Simulation summary

ordered InP0.8As0.2(11-20) in No. 166, slab thickness = 5.8 Å by PBEsol → work function 4.66 eV
BaIrNiSi2(100) in No. 119, slab thickness = 4.0 Å by r2SCAN → work function 4.28 eV
NbAu4, slab model of the (0001) surface, ~12 Å thick ({111} of the parent cubic lattice), outermost Au replaced by Ni by PBEsol+SOC → work function 4.92 eV
Fe5Ir(110) in No. 123, slab thickness = 7.9 Å by r2SCAN → work function 4.93 eV
Ti4Ta4W3(110) in No. 12, slab thickness = 8.9 Å by optPBE-vdW → work function 4.47 eV
Nb2Co(101) in No. 140, slab thickness = 9.6 Å by MS-B86bl → work function 3.91 eV
Ba2Au3 in R-3m, (10-11) surface, 12.2 Å film by r2SCAN → work function 1.89 eV
Pd5Se(010) in No. 12, slab thickness = 6.5 Å by HISS → work function 5.11 eV
Mn3Ge(0001) in No. 194, slab thickness = 8.2 Å by r2SCAN (remark: doubtful) → work function 4.52 eV
ordered PbS0.5Se0.5(100) in No. 69, slab thickness = 10.6 Å by PBEsol → work function 4.35 eV
Co3Cu, slab model of the (11-20) surface, ~7 Å thick ({110} of the parent cubic lattice), outermost Cu replaced by Ag by PBEsol → work function 4.41 eV
PtAg2(100) in No. 10, slab thickness = 20.8 Å by r²SCAN+SOC → work function 4.76 eV
PtSeTe in P21/m, (010) surface, 5.9 Å film by PBEsol → work function 5.14 eV
Ca2ScO3(001) in No. 71, slab thickness = 19.7 Å by HSE06 → work function 3.42 eV
molybdenum diarsenide (MoAs2) in No. 36, (110) surface, slab thickness = 9.3 Å by MS1 → work function 4.82 eV
TiMoSi in Pnma, (001) surface, 16.1 Å film by PBEsol → work function 4.51 eV